With r²SCAN+rVV10 with HSE06 band edges, we obtain for erbium(0001) (P6<sub>3</sub>/mmc)/SrCuAs(10-10) (P6<sub>3</sub>/mmc) (remark: this method failed a lab check: a barrier's change between two metals on one substrate; 4f levels left out) a φ<sub>Bn</sub> of 0.512 eV and a φ<sub>Bp</sub> of 0.0122 eV.
With r²SCAN+rVV10 with HSE06 band edges, we obtain for an AlInP<sub>2</sub>(112) (P-4m2) [zincblende (110)]/beryllium telluride (110) (F-43m) stack a VBO (AlInP<sub>2</sub> relative to BeTe) of -0.407 eV and a CBO (AlInP<sub>2</sub> relative to BeTe) of -0.604 eV.
Calculations on P63/mmc TaS2(0001) on R-3m NaHF2(01-12) with r²SCAN+rVV10 with HSE06 band edges (remark: this method failed a lab check: a barrier's change between two metals on one substrate) yield a φ<sub>Bn</sub> of 5.62 eV and a φ<sub>Bp</sub> of 3.79 eV.
Calculations on zinc selenide (100) (F-43m) on BaCu<sub>2</sub>O<sub>2</sub>(001) (I4<sub>1</sub>/amd) with r²SCAN+rVV10 yield a separation work of 1.26 J m-2, a smallest cross-interface atomic separation of 1.90 angstrom and an interface dipole Δ of 1.74 eV.
With r2SCAN meta-GGA, we obtain for a Sn<sub>3</sub>GaZr<sub>5</sub>(11-20) slab (P6<sub>3</sub>/mcm) a vacuum work function of 4.0 eV.
Calculations on silver(100) (Fm-3m)/lutetium pyrosilicate (110) (C2/m) with r²SCAN+rVV10 with HSE06 band edges (remark: this method failed a lab check: a barrier's change between two metals on one substrate) yield a φ<sub>Bn</sub> of 2.28 eV and a φ<sub>Bp</sub> of 4.44 eV.
With r²SCAN+rVV10 with HSE06 band edges, we obtain for a MgBe<sub>2</sub>N<sub>2</sub>(0001) (P-3m1)/Sb<sub>2</sub>Te<sub>2</sub>Se(0001) (R-3m) stack a VBO (MgBe<sub>2</sub>N<sub>2</sub> relative to Sb<sub>2</sub>Te<sub>2</sub>Se) of -0.204 eV and a CBO (MgBe<sub>2</sub>N<sub>2</sub> relative to Sb<sub>2</sub>Te<sub>2</sub>Se) of 5.02 eV.
Calculations on VNi<sub>3</sub>(001) (I4/mmm)/AlInAs<sub>2</sub>(100) (P-4m2) [zincblende (110)] with r²SCAN+rVV10 with HSE06 band edges (remark: this method failed a lab check: a barrier's change between two metals on one substrate) yield a φ<sub>Bn</sub> of 0.333 eV and a φ<sub>Bp</sub> of 1.06 eV.
With HSE06 with r²SCAN's spin-orbit shift, we obtain for HfSe2 on CdPSe3 a calculated energy gap of CdPSe<sub>3</sub> of 2.37 eV and a calculated energy gap of HfSe<sub>2</sub> of 1.13 eV.
With r²SCAN+rVV10 with HSE06 band edges, we obtain for Fd-3m LaRh2(111) on P-3m1 Ge2As2Te5(0001) (remark: this method failed a lab check: a barrier's change between two metals on one substrate) a φ<sub>Bn</sub> of 0.0115 eV and a φ<sub>Bp</sub> of 0.440 eV.
Calculations on PtSn(10-11) (P6<sub>3</sub>/mmc)/gallium antimonide (100) (F-43m) with r²SCAN+rVV10 with HSE06 band edges (remark: this method failed a lab check: a barrier's change between two metals on one substrate) yield a φ<sub>Bn</sub> of 0.341 eV and a φ<sub>Bp</sub> of 0.273 eV.
Calculations on cesium(110) (Im-3m) on Bi<sub>2</sub>Se<sub>3</sub>O<sub>10</sub>(110) (C2/c) with r²SCAN+rVV10 (remark: this method failed a lab check: work of separation) yield a separation work of 1.13 J m-2.
Calculations on a germanium dioxide (10-10) (P3<sub>1</sub>21)/silver indium selenide (101) (I-42d) stack with r²SCAN+rVV10 with HSE06 band edges yield a VBO (GeO<sub>2</sub> relative to AgInSe<sub>2</sub>) of -2.96 eV and a CBO (GeO<sub>2</sub> relative to AgInSe<sub>2</sub>) of 1.59 eV.
Calculations on PdCoO2 on GaAs(110) with r2SCAN meta-GGA yield a specific interface energy γ<sub>i</sub> of -1.36 J m-2.
With r²SCAN+rVV10, we obtain for P213 RuGe(100) on P43212 ZnP2(001) a separation work of 1.84 J m-2, a smallest cross-interface atomic separation of 2.20 angstrom and an interface dipole Δ of 0.491 eV.
With r²SCAN+rVV10, we obtain for Pnma PtSi(011) on Fm-3m TaN(100), fit 2 a separation work of 2.08 J m-2, a smallest cross-interface atomic separation of 1.81 angstrom and a work function difference (PtSi minus TaN) of 1.86 eV.
Calculations on 1L-platinum disulfide/1L-molybdenum ditelluride with r²SCAN+rVV10 with HSE06 band edges (remark: this method failed a lab check: barrier for holes) yield a VBO (MoTe<sub>2</sub> relative to PtS<sub>2</sub>) of 1.67 eV.
Calculations on P42/mnm IrO2(110) on Fddd Ag2SO4(111) with r²SCAN+rVV10 (remark: this method failed a lab check: work of separation) yield a separation work of 1.09 J m-2.
Calculations on a calcium stannate (0001) (R-3)/calcium sulfide (100) (Fm-3m) stack with r²SCAN+rVV10 with HSE06 band edges yield a VBO (CaSnO<sub>3</sub> relative to CaS) of -2.02 eV and a CBO (CaSnO<sub>3</sub> relative to CaS) of -0.615 eV.
Calculations on 1L-tungsten ditelluride/1L-W<sub>0.25</sub>Mo<sub>0.75</sub>S<sub>2</sub> with HSE06 with r²SCAN's spin-orbit shift yield a calculated energy gap of W0.25Mo0.75S2 of 2.06 eV and a calculated energy gap of WTe<sub>2</sub> of 1.14 eV.
Calculations on the ruthenium/boron phosphide (110) metal-semiconductor junction with r²SCAN with HSE06 band edges (remark: this method failed a lab check: a barrier's change between two contacts on one III–V crystal; this method failed a lab check: a barrier's change between two nitrides or other such compounds on Si or Ge) yield a φ<sub>Bn</sub> of 1.22 eV and a φ<sub>Bp</sub> of 0.724 eV.
With r²SCAN with HSE06 band edges, we obtain for Ti3Sc on amorphous Al2O3 (remark: a learned potential made the glass; doubtful) a φ<sub>Bp</sub> of 4.78 eV.
Calculations on Fm-3m Pt(111) on I4/mmm Sr4P2O(101) with r²SCAN+rVV10 with HSE06 band edges (remark: this method failed a lab check: a barrier's change between two metals on one substrate) yield a φ<sub>Bn</sub> of 0.101 eV and a φ<sub>Bp</sub> of 1.80 eV.
Calculations on a Bi<sub>2</sub>TeO<sub>6</sub>(010) (Cmce)/barium oxide (100) (Fm-3m) stack with r²SCAN+rVV10 with HSE06 band edges yield a VBO (Bi<sub>2</sub>TeO<sub>6</sub> relative to BaO) of -0.808 eV and a CBO (Bi<sub>2</sub>TeO<sub>6</sub> relative to BaO) of -1.07 eV.